Simulation summary

When Ni3 Pd3 Pt2 (R3m, no. 160) (ferromagnetic configuration) is calculated with r²SCAN, the net magnetic moment is 0.54 μB per atom.
We ran r²SCAN on F5 Fe1 Rb2 (P4/mmm, no. 123) (+1.5% [001] uniaxial strain) and found that its net magnetic moment is 0.00 μB per atom.
When Al1 Cu1 Pt1 Ru1 (F-43m, no. 216) is calculated with r²SCAN (remark: doubtful), the net magnetic moment is 0.29 μB per atom.
We ran HSE06+D3(BJ) on Fe1 Ni1 Te1 (P-3m1, no. 164) and found that its net magnetic moment is 1.18 μB per atom.
When VSe2 (vanadium(IV) selenide) (P63mc, no. 186) is calculated with rev-vdW-DF2, the net magnetic moment is 0.28 μB per atom.
When Co2 O3 Sr1 (Cmmm, no. 65) (strained +3.38% in shear between [001] and [010]) is calculated with r²SCAN (remark: doubtful), the net magnetic moment is 0.45 μB per atom.
When Nd1 O3 V1 (Pm-3m, no. 221) is calculated with PBEsol+U+SOC (remark: doubtful), the net magnetic moment is 0.72 μB per atom.
When C8 Cr1 Ta4 W1 Zr2 (P-1, no. 2) is calculated with HSE06, the net magnetic moment is 0.14 μB per atom.
We ran r²SCAN on Ga3 Mn2 (P4/m, no. 83) (ferromagnetic configuration) and found that its net magnetic moment is 1.25 μB per atom.
When Mg3 Mn2 Ni1 (P4/mmm, no. 123) is calculated with WC, the net magnetic moment is 1.06 μB per atom.
When NaUO3 (Pm-3m) is calculated with TASK, the net magnetic moment is 0.20 μB per atom.
When Hf2CrMn (Fm-3m) is calculated with PBEsol, the net magnetic moment is 0.63 μB per atom.
When Cd1 Fe5 (Cmmm, no. 65) (in the unit cell of Fe5Zn) is calculated with HSE06, the net magnetic moment is 2.34 μB per atom.
When B6 Mn2 Sc1 (Immm, no. 71) (in the unit cell of YMn2B6) is calculated with PBEsol, the net magnetic moment is 0.12 μB per atom.
We ran HSE06 on Co1 Cu1 Ir1 W1 (F-43m, no. 216) (P = 2 GPa) and found that its net magnetic moment is 0.27 μB per atom.
We ran r2SCAN+D3(BJ) on C2 Cu1 N2 Se2 (C2/m, no. 12) and found that its net magnetic moment is 0.11 μB per atom.